DFT results

V_O–H complex, with one H inside the vacancy, in a-InGaSnZnO (In:Ga:Sn:Zn = 2:1:1:2), mean over sites | DD-PBE0 (remark: a learned potential made the glass; not checked against measurements; leaves out levels buried in the valence band, so may be too shallow; some of its traps are shallow in r2SCAN, and may ionise in a larger cell) | filled Kohn-Sham defect level relative to the conduction band minimum, charge -1: -1.48 eV
H interstitial in an amorphous In-Y mixed oxide (In:Y = 5:1 by moles of metal), mean over sites | HSE (remark: a learned potential made the glass; not checked against measurements; leaves out levels buried in the valence band, so may be too shallow; some of its traps are shallow in r2SCAN, and may ionise in a larger cell) | occupied single-particle defect level vs. conduction band minimum, q = -1, hydroxyl adjacent to two trapped electrons: -0.73 eV
H interstitial in an amorphous In-La mixed oxide (In:La = 5:1 by moles of metal), mean over sites | HSE (remark: a learned potential made the glass; not checked against measurements; leaves out levels buried in the valence band, so may be too shallow; some of its traps are shallow in r2SCAN, and may ionise in a larger cell) | occupied single-particle defect level vs. conduction band minimum, q = -1, hydroxyl adjacent to two trapped electrons: -0.98 eV
interstitial H in amorphous In-W-Zn oxide (In:W:Zn = 3:1:2), mean over sites | HSE06 (relaxed in HSE06) (remark: a learned potential made the glass; not checked against measurements; leaves out levels buried in the valence band, so may be too shallow) | occupied single-particle defect level vs. conduction band minimum, q = -1, hydroxyl adjacent to two trapped electrons: -1.61 eV